Calculated properties

* cubic Cu3SbSe4 (P-43m), V_Cu^{0}, 32-site supercell: DFT-HSE06 electronic DOS in a window of about ±0.4 eV centered on the Fermi energy 0.308 states/eV per atom
* tetragonal Zr2NiAl8 (P4/mmm), Zr_Al^{0} (site 2 of 3), 44-atom supercell, referenced to the pure elements: TM (remark: doubtful: it includes the strain energy of another functional's geometry) ΔEf 0.37 eV